a 7-layer stack of WS2 in AbA BcB CaC AbA BcB CaC AbA stacking, sites lettered from the bottom, anions in capitals
functional: LDA
remark: not checked against measurements
valence band maximum relative to the vacuum above: -5.395 eV
conduction band minimum relative to the vacuum above: -4.663 eV

a 4-layer stack of H-MoTe2 in AbA CaC BcB CbC stacking, sites lettered from the bottom, anions in capitals
functional: HSE06 on r²SCAN+rVV10 geometries
remark: not checked against measurements
valence band maximum relative to the vacuum above (at K): -5.104 eV
share of the valence band maximum on layer 1 from the bottom: 99 %
share of the valence band maximum on layer 2 from the bottom: 1 %
share of the valence band maximum on layer 3 from the bottom: 0.00 %
share of the valence band maximum on layer 4 from the bottom: 0.00 %
conduction band minimum relative to the vacuum above (at 0.60 of the way from Γ to K): -3.778 eV

5-layer stack of WSe2 in AbA BaB AcA CaC AcA stacking, site letters run upward through the stack, cations lowercase and anions uppercase
functional: LDA
remark: not checked against measurements
valence band maximum relative to the vacuum above: -5.083 eV
conduction band minimum relative to the vacuum above: -4.141 eV

an 8-layer stack of MoS2 in AbA BcB CaC AbA BcB CaC AbA BcB stacking, sites lettered from the bottom, anions in capitals
functional: optB86b-vdW
remark: not checked against measurements
valence band maximum relative to the vacuum above: -5.590 eV
conduction band minimum relative to the vacuum above: -4.838 eV

bilayer of α-In2Se3 (fourfold side down) in AbBcA BaAcB stacking, site letters run upward through the stack, cations lowercase and anions uppercase
functional: rev-vdW-DF2
remark: not checked against measurements; rough, as the gap is nearly or fully closed; a layer's own planes slip at some shifts, so it may keep its form only by symmetry
valence band maximum relative to the vacuum above: -6.482 eV
conduction band minimum relative to the vacuum above: -6.520 eV

a 5-layer stack of BN in Ab Ca Ab Ba Ab stacking, sites lettered from the bottom, anions in capitals
functional: HSE06 on r²SCAN+rVV10 geometries
remark: not checked against measurements
valence band maximum relative to the vacuum above (at 0.95 of the way from Γ to K): -6.550 eV
share of the valence band maximum on layer 1 from the bottom: 16 %
share of the valence band maximum on layer 2 from the bottom: 76 %
share of the valence band maximum on layer 3 from the bottom: 8 %
share of the valence band maximum on layer 4 from the bottom: 1 %
share of the valence band maximum on layer 5 from the bottom: 0.00 %

3-layer MoSe2 nanosheet with mirror-symmetric AbA–BcB–AbA stacking, site letters run upward through the stack, cations lowercase and anions uppercase
functional: rev-vdW-DF2 with spin-orbit coupling
remark: not checked against measurements
valence band maximum relative to the vacuum above (at Γ): -5.217 eV
share of the valence band maximum on layer 1 from the bottom: 19 %
share of the valence band maximum on layer 2 from the bottom: 62 %
share of the valence band maximum on layer 3 from the bottom: 19 %
conduction band minimum relative to the vacuum above (at 0.56 of the way from Γ to K): -4.224 eV
share of the conduction band minimum on layer 1 from the bottom: 29 %

anti-aligned SnS2-on-ZrS2 bilayer in the AbC AcB registry, site order bottom to top, uppercase = anion, coherently strained layers
functional: rev-vdW-DF2 with spin-orbit coupling
remark: not checked against measurements
valence band maximum relative to the vacuum above (at Γ): -6.554 eV
share of the valence band maximum on layer 1 from the bottom: 99 %
share of the valence band maximum on layer 2 from the bottom: 1 %
conduction band minimum relative to the vacuum above (at M): -5.459 eV
share of the conduction band minimum on layer 1 from the bottom: 59 %
share of the conduction band minimum on layer 2 from the bottom: 41 %